DFT results

| Compound | Symmetry | Case | Functional | Density of states within about 0.4 eV of the Fermi level [states/eV per atom] | Energy relative to the unstrained cell [meV/atom] | Uniaxial stress, positive in tension [GPa] |
|---|---|---|---|---|---|---|
| La2 P1 Pt8 | Amm2, no. 38 | +2.4% strain along [100], no Poisson relaxation | PBEsol | 0.469 | 9.377 | 6.714 |